Computed values

Q: What does DFT (r2SCAN) give for Ti4Nb2Al3C3 [C2/c]?
A: The product of resistivity and electron mean free path along the least favourable axis is 23.6 ×10⁻¹⁶ Ω m².

Task: estimate the DFT (r2SCAN) result for CrIrPt2 [P4mm].
Answer: product of resistivity and electron mean free path along the least favourable axis 29.0 ×10⁻¹⁶ Ω m²